- beta-Si3N4 (P63/m), Mg on Si's site, in its lowest form at each charge: DD-r2SCAN (remark: not checked against measurements) V_rel (q = -1, EF = VBM) 9.8 Å3, Ω_rel for q = -1 with EF at the conduction-band minimum 7.6 Å3
- hexagonal wurtzite AlN having Mg on 12.5% of its cation sites and compensating vacancies on 4.17% of its N sites, stress-free, Al42Mg6N46 SQS supercell, one configuration, monodomain: HSE06 hybrid DFT (remark: not checked against measurements) elastic modulus C11 337 GPa, elastic modulus C12 128 GPa, elastic modulus C13 104 GPa, elastic modulus C33 298 GPa, elastic modulus C44 102 GPa
- clean Pt(111), full inhibitor layer of aniline (bound by aniline → aniline*), supercell area 1.67 nm², surface density 1.8 molecules per nm²: r2SCAN+rVV10 work function (WF) 3.66 eV
- NiAl(110) (clean surface), Cl atom (bonded to W) of intact adsorbed WCl5, θ = 1.08 nm⁻²: r2SCAN on r2SCAN+rVV10 geometries ground-state Bader charge of Cl -0.51 e
- zinc-blende boron monoarsenide, Fe_{i}: r2SCAN with HSE06 band edges (remark: a lower state may be missing) highest thermodynamically stable charge state 1 e, lowest stable defect charge state 0.00 e
- CH2C(C)C(C)CHO + O → CH2C(C)C(C)CO + OH reaction with all species adsorbed on Ru(0001): harmonic transition-state theory on r2SCAN+rVV10//rev-vdW-DF2 (remark: the same calculation in rev-vdW-DF2 missed its lab check on barriers) log10 k_fwd (s⁻¹ per site, unit coverages) at 200 °C -6.0, log10 k_fwd (s⁻¹ per site, unit coverages) at 300 °C -2.6, log10 k_fwd (s⁻¹ per site, unit coverages) at 400 °C -0.2, log10 of the site-normalized backward rate constant in s⁻¹ at unit coverages, 300 °C 4.3
- amorphous oxide with a metal composition of In:Ga:Zn = 1:1:2, In atom (neighbours O at 2.07, 2.11 and 2.17 Å; nearest metal Zn at 2.95 Å; 1.64 Å from the defect) with the most spin in its sphere at an O vacancy (charge +1; the missing O was bonded to 1 In, 1 Ga and 2 Zn; nearest metals In at 1.6 Å, Zn at 2.3 Å, Zn at 2.5 Å, Ga at 2.7 Å and Zn at 3.5 Å): LAK on r2SCAN geometries (remark: a learned potential made the glass; this form is never the stable one in HSE06) s contribution to the local spin moment in the PAW sphere 0.172 electrons, l = 1 projected spin population in the atom's PAW augmentation sphere 0.119 electrons, l = 2 spin population in the atom's PAW augmentation sphere -0.012 electrons
- monoclinic zirconium(IV) oxide, As_{O}, charge 0, spin 1/2, on the O site with 3 Zr at a mean 2.09 Å, about C1 symmetry, nucleus: Zr with 6 O at 2.07 to 2.29 Å and 1 As at 2.53 Å, 2.53 Å from the atom with the most spin: HSE06 hybrid DFT (remark: this charge is never the stable one; the isotropic part lacks core polarization) anisotropic component (A∥ − A_iso)/2 of the ⁹¹Zr hyperfine tensor -8.61 MHz
- substrate-free HfO2 film 6 cation layers thick, cut parallel to the (010) plane of the monoclinic P21/c crystal, 1 O replaced by 2 F apiece on each surface per 26 Å² cell: r2SCAN+rVV10 (remark: not checked against measurements) average bond length d_avg in cation layer 1 from the surface (mean of both sides of the slab) 2.084 Å, average bond length d_avg in cation layer 2 from the surface (mean of both sides of the slab) 2.122 Å, average bond length d_avg in cation layer 3 from the surface (mean of both sides of the slab) 2.125 Å
- reduced-density amorphous InGaZnO4 (ρ = 5.53 g cm⁻³), O atom (neighbours In at 2.09 Å (which has 6 O), In at 2.09 Å (6 O), In at 2.16 Å (6 O)), no defects, quench #3: HSE06 ΔSCF on r2SCAN geometries (remark: not checked against measurements; a learned potential made the glass) core-electron binding energy shift ΔCEBE of O 1s from the O mean in the defect-free film -0.67 eV
- a-SiCN:H with 39 at.% H (modeled as Si36N22C28H54), reaction Si-C + HCl → Si-Cl + H-C of one molecule with one Si-C bond, at one 1.89 Å bond picked for a low transition state and for a low product, with the attacked Si bonded to 1 H, 1 N and 2 C, and the leaving C to 1 H and 3 Si at angles of 90°, 110° and 146° to the bond, in the product: r2SCAN+rVV10 (remark: the glass is a bond-switching model) q_Bader(attacked Si) 2.86 e, leaving C Bader charge -1.41 e, net atomic charge of the molecule's Cl from Bader analysis -0.78 e, atoms-in-molecules (AIM) net charge of the transferred hydrogen 0.01 e
- gaseous GaMe(NEt2), name: (diethylamido)(methyl)gallium: ωB97X-D3(BJ) distance between the central Ga atom and a coordinating C atom 1.998 Å, Ga–N distance 1.847 Å, ∠C–Ga–N 115 deg